| compound | symmetry | method | bulk modulus K [GPa] |
|---|---|---|---|
| Ag2Cu2O3 | I4_1/amd | r²SCAN+U | 125 |
| Li4Ta3TeO12 | P1 | DFT (r2SCAN) | 130 |
| La10Si8O3 | P6/mmm | DFT (r2SCAN) | 84 |
| Zr5AlPb3 | P6_3/mcm | DFT (r2SCAN) | 106 |
| NaSnS2 | R-3m | r²SCAN+rVV10 | 49 |
| ordered CdGeAs1.5P0.5 | C2 | DFT (r2SCAN) | 64 |
| Sc2Co3Cu | R-3m | DFT (r2SCAN) | 129 |
| CaY2O2 | I4/mmm | DFT (PBEsol) | 42 |
| FeVSbO6 | P4_2nm | r²SCAN+U | 226 |
| Pt4Cu3Ge | I4/mmm | DFT (r2SCAN) | 213 |
| Mn2Co3Si | P-3m1 | DFT (r2SCAN) | 227 |
| NaTbO2 | I4_1/amd | DFT (r2SCAN) | 107 |
| La4SnTe3 | I4/mmm | DFT (r2SCAN) | 55 |
| hexagonal Laves phase VBe2 | - | DFT (r2SCAN) | 155 |
| KLi2BO3 | Pnma | r²SCAN+rVV10 | 54 |
| Zr3Co8Ga | R3m | DFT (r2SCAN) | 162 |
| LiOH·H2O | C2/m | DFT (r2SCAN) | 37 |
| ordered Hf0.75Zr0.25O2 | I-42m | DFT (r2SCAN) | 197 |
| MgCd2Se2S | Cmc2_1 | DFT (r2SCAN) | 54 |
| Y3N2 | R-3m | DFT (r2SCAN) | 100 |
| Ba3TaSb3O | Pnma | r²SCAN+rVV10 | 25 |
| YZrSn | P4/nmm | DFT (r2SCAN) | 78 |
| Nb2AlB6 | P6/mmm | r²SCAN+rVV10 | 249 |
| L12 Zr3Al | - | DFT (r2SCAN) | 102 |